Formula, Symmetry, Functional, Calculated lowest direct bandgap [eV]
Br3Cs2HgI, "Immm, orthorhombic", RS-DDH, 3.257